compound & symmetry & case & functional & remark & result & expt. \\
\hline
ScInN2(11-20) slab & R-3m & 4.9 Å thick film & r2SCAN+D3(BJ) & - & E_vac − E_F 3.92 eV & - \\
Hf2TiNbN4 & Pmmm & neutral O at an interstitial site (O(i)), 32-atom simulation cell & PBEsol & - & maximum host-atom displacement Δr_max 0.483 angstrom & - \\
Si3C2Ge & C2221 & (110) surface, 9.1 Å film & PET-OMat-S (machine-learned potential) & - & surface energy σ 1.31 J/m2 & - \\
TiSi & Cmmm & (100) surface, 5.4 Å film & LDA & doubtful: it includes the strain energy of another functional's geometry & surface energy σ 2.03 J/m2 & - \\
In4PAs2Sb & Pmm2 & neutral P-on-Sb antisite (P(Sb)), 32-atom cell, μ_i = μ_i(pure element) & PBE+D3(BJ) & doubtful: it includes the strain energy of another functional's geometry & E_f -0.05 eV & - \\
FeCoNi & P3m1 & (11-20) surface, 4.9 Å film & LDA & - & average DOS within approximately ±0.2 eV of the Fermi level 1.315 states/eV per atom; spin polarisation of the electronic states near the Fermi level -67.40 %; max. atomic spin moment m_s 2.962 μ_B & - \\
Sn3SiO8 & Immm & - & MACE-MPA-0+D3(BJ) (machine-learned potential) & - & polycrystalline shear wave velocity 3.750 km/s; Debye characteristic temperature from elastic data 558.0 K & - \\
Li2TaNbO6 & R3 & - & MACE-MPA-0+D3(BJ) (machine-learned potential) & - & maximum phonon frequency at Γ (simulation cell) 889.5 cm-1; enthalpy of mixing ΔH_mix from the R3c end members LiNbO3 and LiTaO3 -6.309 meV atom⁻¹ & - \\
PtSSe & - & neutral S-on-Se antisite (S(Se)) in a sheet, 36-atom cell, μ_i = μ_i(pure element) & SevenNet-0 (machine-learned potential) & - & E_f 0.05 eV & - \\
ThCoSn & P-62m & Al substituting for Sn, 1 in 9 & PBEsol & - & energy of substitution 0.10 eV & - \\
rock-salt LaTe(110) slab & - & 9.0 Å thick film & r2SCAN & - & computed energy band gap 0.00 eV & bulk LaTe (NaCl type, Fm-3m): band gap 0 eV (a metal, no gap) \\
LiFeO2 & I41/amd & - & rigid-ion Morse (force field) & - & volume per atom 8.4 A^3/atom & - \\